Simulation summary

At the r2SCAN+U level, Na₂CuNiF₆ [P2₁/c, #14] shows a nearest-neighbour bond length d(Cu–F) of 1.92 angstrom, a nearest-neighbour bond length d(Ni–F) of 1.96 angstrom and a nearest-neighbour bond length d(Na–F) of 2.23 angstrom.
At the r2SCAN meta-GGA level, Mo₃Cr₃B₄ [Amm2, #38] shows a shortest B–B bond length of 1.81 angstrom, a nearest-neighbour bond length d(Cr–B) of 2.25 angstrom and a nearest-neighbour bond length d(Mo–B) of 2.31 angstrom.
At the r2SCAN meta-GGA level, monoclinic tridymite (silicon dioxide) [Cc, #9] shows a nearest-neighbour bond length d(Si–O) of 1.60 angstrom.
According to r2SCAN meta-GGA, Sc₃NiAl₂C [Fd-3m, #227] has a nearest-neighbour bond length d(Sc–C) of 2.31 angstrom and a nearest-neighbour bond length d(Ni–Al) of 2.58 angstrom.
According to r2SCAN meta-GGA, SrPd₂Ag₂Al [Cmmm, #65] has a nearest-neighbour bond length d(Ag–Al) of 2.67 angstrom, a nearest-neighbour bond length d(Pd–Al) of 2.67 angstrom and a nearest-neighbour bond length d(Sr–Ag) of 3.08 angstrom.
According to r2SCAN meta-GGA, LiRuTeO6 [P42nm] has a nearest-neighbour bond length d(Te–O) of 1.91 angstrom, a nearest-neighbour bond length d(Ru–O) of 1.92 angstrom and a nearest-neighbour bond length d(Li–O) of 2.03 angstrom.
According to r2SCAN+U+rVV10, MnInIBr₄ [C2/m, #12] has a nearest-neighbour bond length d(In–Br) of 2.46 angstrom, a nearest-neighbour bond length d(Mn–Br) of 2.58 angstrom and a nearest-neighbour bond length d(Mn–I) of 2.70 angstrom.
According to r2SCAN+rVV10, K₄Y₃ScTe₈ [R-3m, #166] has a nearest-neighbour bond length d(Sc–Te) of 2.99 angstrom, a nearest-neighbour bond length d(Y–Te) of 3.08 angstrom and a nearest-neighbour bond length d(K–Te) of 3.45 angstrom.
According to r2SCAN meta-GGA, Zr₃TiSn [P2₁/c, #14] has a nearest-neighbour bond length d(Zr–Ti) of 2.86 angstrom and a nearest-neighbour bond length d(Zr–Sn) of 3.06 angstrom.
At the r2SCAN meta-GGA level, NaLiPdF₆ [P4₂nm, #102] shows a nearest-neighbour bond length d(Pd–F) of 1.92 angstrom, a nearest-neighbour bond length d(Li–F) of 2.08 angstrom and a nearest-neighbour bond length d(Na–F) of 2.18 angstrom.
At the r2SCAN meta-GGA level, Pb₄ZnTiNb₂O₁₂ [Pm, #6] shows a nearest-neighbour bond length d(Ti–O) of 1.76 angstrom, a nearest-neighbour bond length d(Nb–O) of 1.83 angstrom, a nearest-neighbour bond length d(Zn–O) of 1.96 angstrom and a nearest-neighbour bond length d(Pb–O) of 2.33 angstrom.
At the r2SCAN meta-GGA level, La₂AlSn [P2₁/m, #11] shows a nearest-neighbour bond length d(Al–Sn) of 2.80 angstrom and a nearest-neighbour bond length d(La–Al) of 3.31 angstrom.
According to r2SCAN+rVV10, BiMnSn₂Se₅ [Cmc2₁, #36] has a nearest-neighbour bond length d(Mn–Se) of 2.44 angstrom, a nearest-neighbour bond length d(Sn–Se) of 2.70 angstrom and a nearest-neighbour bond length d(Bi–Se) of 2.78 angstrom.
According to r2SCAN meta-GGA, MnTiVSe₂S₂ [Cm, #8] has a nearest-neighbour bond length d(Ti–S) of 2.33 angstrom, a nearest-neighbour bond length d(V–S) of 2.42 angstrom, a nearest-neighbour bond length d(Mn–S) of 2.50 angstrom, a nearest-neighbour bond length d(Mn–Se) of 2.61 angstrom and a nearest-neighbour bond length d(V–Se) of 2.63 angstrom.
According to r2SCAN meta-GGA, BaPt₆B₃ [P1, #1] has a nearest-neighbour bond length d(Pt–B) of 2.06 angstrom and a nearest-neighbour bond length d(Ba–Pt) of 3.01 angstrom.
At the r2SCAN meta-GGA level, LaTiAs₂ [R-3m, #166] shows a nearest-neighbour bond length d(Ti–As) of 2.67 angstrom and a nearest-neighbour bond length d(La–As) of 3.01 angstrom.
According to r2SCAN+rVV10, C20H16Br2CuN8O8 [P-1] has a nearest-neighbour bond length d(C–Br) of 1.87 angstrom and a nearest-neighbour bond length d(Cu–N) of 1.97 angstrom.
At the r2SCAN meta-GGA level, Na₃EuF₇ [Cm, #8] shows a nearest-neighbour bond length d(Eu–F) of 2.16 angstrom and a nearest-neighbour bond length d(Na–F) of 2.27 angstrom.
At the r2SCAN meta-GGA level, Ti₃Zn₂Ga [Cmmm, #65] shows a nearest-neighbour bond length d(Ti–Zn) of 2.77 angstrom and a nearest-neighbour bond length d(Ti–Ga) of 2.79 angstrom.
According to r2SCAN meta-GGA, Ir4Zn3Si [I4/mmm] has a nearest-neighbour bond length d(Ir–Si) of 2.55 angstrom and a nearest-neighbour bond length d(Ir–Zn) of 2.55 angstrom.
At the r2SCAN meta-GGA level, SrCu2Zn [R-3m] shows a nearest-neighbour bond length d(Cu–Zn) of 2.48 angstrom and a nearest-neighbour bond length d(Sr–Cu) of 2.99 angstrom.
At the r2SCAN+rVV10 level, Cs₃Rb₃Te₂Se₄ [P-62m, #189] shows a shortest Se–Se bond length of 2.41 angstrom, a shortest Te–Te bond length of 2.79 angstrom, a nearest-neighbour bond length d(Rb–Se) of 3.45 angstrom and a nearest-neighbour bond length d(Cs–Se) of 3.69 angstrom.
At the r2SCAN meta-GGA level, DyZnIn [P63/mmc] shows a nearest-neighbour bond length d(Zn–In) of 2.66 angstrom and a nearest-neighbour bond length d(Dy–Zn) of 3.23 angstrom.
At the r2SCAN+rVV10 level, C₁₁H₁₂Cl₂N₂OS [P-1, #2] shows a nearest-neighbour bond length d(H–N) of 1.02 angstrom, a nearest-neighbour bond length d(C–H) of 1.08 angstrom, a nearest-neighbour bond length d(C–O) of 1.23 angstrom, a nearest-neighbour bond length d(C–N) of 1.34 angstrom, a shortest C–C bond length of 1.38 angstrom and a nearest-neighbour bond length d(C–S) of 1.67 angstrom.
At the r2SCAN+rVV10 level, PbPdBr₆ [C2/c, #15] shows a nearest-neighbour bond length d(Pd–Br) of 2.48 angstrom and a nearest-neighbour bond length d(Pb–Br) of 2.99 angstrom.
According to r2SCAN meta-GGA, CsCO2N4 [P-1] has a nearest-neighbour bond length d(O–N) of 1.25 angstrom, a shortest N–N bond length of 1.30 angstrom, a nearest-neighbour bond length d(C–N) of 1.35 angstrom and a nearest-neighbour bond length d(Cs–O) of 3.10 angstrom.
At the r2SCAN meta-GGA level, CaLa₂Mg₆ [P6/mmm, #191] shows a shortest Mg–Mg bond length of 3.09 angstrom, a shortest Ca–Ca bond length of 3.44 angstrom and a shortest La–La bond length of 3.44 angstrom.
According to r2SCAN meta-GGA, lutetium mononitride (LuN) [Fm-3m, #225] has a nearest-neighbour bond length d(Lu–N) of 2.37 angstrom.
At the r2SCAN meta-GGA level, MgPd₂Zn₂ [P4/mbm, #127] shows a nearest-neighbour bond length d(Pd–Zn) of 2.55 angstrom and a nearest-neighbour bond length d(Mg–Pd) of 2.78 angstrom.
According to r2SCAN meta-GGA, ScCo₃GeC [P6/mmm, #191] has a nearest-neighbour bond length d(Co–C) of 1.92 angstrom, a nearest-neighbour bond length d(Co–Ge) of 2.40 angstrom, a nearest-neighbour bond length d(Sc–Co) of 2.80 angstrom and a nearest-neighbour bond length d(Sc–Ge) of 2.88 angstrom.
At the r2SCAN meta-GGA level, SrY₂Ni₄Ga₂ [C2/m, #12] shows a nearest-neighbour bond length d(Ni–Ga) of 2.38 angstrom, a nearest-neighbour bond length d(Y–Ni) of 2.84 angstrom and a nearest-neighbour bond length d(Sr–Ni) of 2.87 angstrom.
At the r2SCAN+rVV10 level, C₁₆H₈Cl₃Cu₂N₄S₄Se₄ [P-1, #2] shows a nearest-neighbour bond length d(Cu–Cl) of 2.25 angstrom.